At the r2SCAN+rVV10 level, MoO2Cl2 adsorbed on a full inhibitor layer of acetic acid (bound by AcOH + OH* → C2H3O2* + H2O; 3.4 per nm²), less one molecule per cell, on a-SiO₂ with a surface OH coverage of 4.1 per nm² (A = 1.45 nm² per cell) (remark: not checked against measurements; one patch of a glass that a learned potential made; the slab has a lower form) shows a molecular E_ads, negative for exothermic adsorption of -0.84 eV.
At the optB88-vdW//r2SCAN+rVV10 level, Hf(NO3)4 adsorbed on a full inhibitor layer of acetylacetone (enol) (bound by Hacac + NH2* → C5H7O2* + NH3; 3.4 per nm²), less one molecule per cell, on amorphous Si3N4 with 4.3 NH2 and 4.3 NH per nm² (1.16 nm² cell) (remark: not checked against measurements; one patch of a glass that a learned potential made; the slab has a lower form) shows a molecular E_ads, negative for exothermic adsorption of -1.83 eV.
At the optB88-vdW//r2SCAN+rVV10 level, Mo(CO)6 adsorbed on a full inhibitor layer of aniline (bound by aniline → C6H6N* + ½ H2; 2.0 per nm²), less one molecule per cell, on bare W(110) (1.48 nm² cell) (remark: not checked against measurements; the adsorbed molecule has taken so much charge that it has all but reacted) shows a molecular E_ads, negative for exothermic adsorption of -4.59 eV.
According to optB88-vdW//r2SCAN+rVV10, bis(ethylcyclopentadienyl)ruthenium adsorbed on a full inhibitor layer of hexanethiol (bound by HexSH → C6H13S* + ½ H2; 5.7 per nm²), less one molecule per cell, on clean (0001) facet of Ru (A = 1.57 nm² per cell) (remark: not checked against measurements) has a molecular E_ads, negative for exothermic adsorption of -0.76 eV.